DFT results

Q: What does DFT-PBEsol give for ErAgS2 (I41md)?
A: The heat of formation is -1.27 eV atom⁻¹.

Q: What does Stillinger-Weber (force field) give for Hg$_3$Zn$_3$Se$_4$Te$_2$ (Cm) (biaxial ε$_∥$ = +0.8%, (100) plane)?
A: The E$_{strain}$ is 0.906 meV atom⁻¹ and the mean in-plane stress (negative in compression) is 0.659 GPa.

Task: estimate the DFT (LDA) result for Hf$_2$SnS$_4$Se$_2$ (P3m1).
Answer: median ħω of optical transitions 3.902 eV

Q: What does mBEEF give for Fe3Pt2 (P-3m1) (remark: doubtful: it includes the strain energy of another functional's geometry)?
A: The heat of formation is -0.05 eV atom⁻¹.

Task: estimate the GW (G0W0 from r2SCAN) result for Nb$_2$MoO$_8$ (Cmm2) (pressure: 7.5 GPa).
Answer: calculated band-gap energy 2.46 eV

Q: What does DFT-PBEsol give for RbCdInI$_4$Br$_2$ (C2) (biaxial ε$_∥$ = +0.75%, (001) plane)?
A: The E$_{strain}$ is 0.301 meV atom⁻¹ and the mean in-plane stress (negative in compression) is 0.175 GPa.

Q: What does DFT-r2SCAN give for La2Ir4GeSi3 (P-4m2) (-3.6% biaxial strain in the (001) plane)?
A: The D(E) averaged from about 0.2 eV below to about 0.2 eV above E$_F$ is 0.548 states/eV per atom, the E$_{strain}$ is 41.88 meV atom⁻¹ and the mean in-plane stress (negative in compression) is -10.59 GPa.

Q: What does DFT-r2SCAN give for Ru3Ga (Pm-3m)?
A: The calculated band-gap energy is 0.00 eV.

Task: estimate the PET-MAD-S 1.6+D3(BJ) (machine-learned potential) result for Na$_2$MgSnS$_4$ (I$\bar{4}$2m).
Answer: softest optical mode frequency at q = 0 (negative if unstable) 67.19 cm^-1

Task: estimate the rSCAN result for Zr2GeBiTe2 (P-4m2).
Answer: calculated band-gap energy 0.00 eV

Q: What does DFT-PBEsol give for Mn2FeGe3 (Cmmm)?
A: The softest optical mode frequency at q = 0 (negative if unstable) is 138.8 cm^-1.

Task: estimate the DFT-PBEsol result for MnPd$_3$Ni$_4$ (I4/mmm).
Answer: average volume per atom 12.3 Å3/atom

Task: estimate the PET-OMat-S (machine-learned potential) result for Sc$_5$InGaN$_7$ (R3m).
Answer: bulk elastic modulus 190 GPa

Task: estimate the DFT-r2SCAN result for Ta$_{12}$RhAuSb$_2$ (Pmm2).
Answer: average volume per atom 17.8 Å3/atom

Q: What does SG4 give for Ca$_2$LaPt$_2$PdGa$_3$ (Amm2) (pressure: 6 GPa)?
A: The average volume per atom is 18.8 Å3/atom.

Q: What does DFT-r2SCAN give for PbZn$_5$S$_4$Te$_2$ (R3)?
A: The heat of formation is -0.74 eV atom⁻¹.